Ga3AsSb2 (Cmc21), (110) surface, 12.4 Å film by PBEsol -> mean nearest-neighbour distance 2.503 angstrom, film thickness measured between the outermost atomic centers 11.54 angstrom, shortest interatomic distance d_min 2.396 angstrom
monoclinic Ni3In2Sb2 (C2/m), (001) surface plane, 15.4 Å film by PBE -> mean nearest-neighbour distance 2.589 angstrom, film thickness measured between the outermost atomic centers 13.57 angstrom, shortest interatomic distance d_min 2.505 angstrom
V2ZnAl (P4/mmm), (110) surface, 5.5 Å film by PBEsol -> mean nearest-neighbour distance 2.545 angstrom, film thickness measured between the outermost atomic centers 3.929 angstrom, shortest interatomic distance d_min 2.474 angstrom
rhombohedral InGaZnO4 (R3m), (11-20) surface plane, 4.9 Å film by LDA -> mean nearest-neighbour distance 1.918 angstrom, film thickness measured between the outermost atomic centers 3.498 angstrom, shortest interatomic distance d_min 1.826 angstrom
PdSeS (Pca21), (010) surface, 5.7 Å film by PBEsol -> mean nearest-neighbour distance 2.268 angstrom, film thickness measured between the outermost atomic centers 4.494 angstrom, shortest interatomic distance d_min 2.266 angstrom
orthorhombic Pt2GeSi (Pmc21), (010) surface plane, 18.3 Å film by PBE -> mean nearest-neighbour distance 2.428 angstrom, film thickness measured between the outermost atomic centers 16.82 angstrom, shortest interatomic distance d_min 2.340 angstrom
tetragonal TiNbCu2 (P4mm), (110) surface plane, 4.4 Å film by r2SCAN -> mean nearest-neighbour distance 2.549 angstrom, film thickness measured between the outermost atomic centers 2.622 angstrom, shortest interatomic distance d_min 2.515 angstrom
rutile TiO2, (100) surface plane, 9.2 Å film by PBEsol -> mean nearest-neighbour distance 1.845 angstrom, film thickness measured between the outermost atomic centers 8.800 angstrom, shortest interatomic distance d_min 1.825 angstrom
monoclinic PtNi2 (P2/m), (001) surface plane, 6.3 Å film by PBEsol -> mean nearest-neighbour distance 2.495 angstrom, film thickness measured between the outermost atomic centers 4.091 angstrom, shortest interatomic distance d_min 2.476 angstrom
wurtzite CdS (P63mc), (10-10) surface, 10.9 Å film by PBE -> mean nearest-neighbour distance 2.504 angstrom, film thickness measured between the outermost atomic centers 8.878 angstrom, shortest interatomic distance d_min 2.433 angstrom
Sn, (110) film, about 10 Å thick, with Si for the outermost Sn by PBE -> mean nearest-neighbour distance 2.822 angstrom, vertical distance between the top and bottom atoms 7.620 angstrom, nearest-neighbor distance between a substituted site and the rest of the film 2.735 angstrom
W3Te2Se4, freestanding sheet by PBEsol -> mean nearest-neighbour distance 2.565 angstrom, vertical distance between the top and bottom atoms 3.784 angstrom, length of lattice vector a 5.782 angstrom, average distance d_avg from Te to the 3 nearest atoms 2.710 angstrom, average distance d_avg from Se to the 3 nearest atoms 2.524 angstrom
Mg3Cd, thin (111)-oriented layer, about 8 Å thick, with Hg for the outermost Cd by LDA -> mean nearest-neighbour distance 3.020 angstrom, vertical distance between the top and bottom atoms 5.211 angstrom
trigonal MgCdTe2 (P3m1), (11-20) surface plane, 9.1 Å film by PBEsol -> mean nearest-neighbour distance 2.751 angstrom, film thickness measured between the outermost atomic centers 7.335 angstrom, shortest interatomic distance d_min 2.724 angstrom
trigonal TlIn2P3 (P3m1), (11-20) surface plane, 8.4 Å film by PBEsol -> mean nearest-neighbour distance 2.534 angstrom, film thickness measured between the outermost atomic centers 6.931 angstrom, shortest interatomic distance d_min 2.511 angstrom
fluorite-type Al2Cu (Fm-3m), (110) surface, 6.1 Å film by PBEsol -> mean nearest-neighbour distance 2.478 angstrom, film thickness measured between the outermost atomic centers 4.066 angstrom, shortest interatomic distance d_min 2.476 angstrom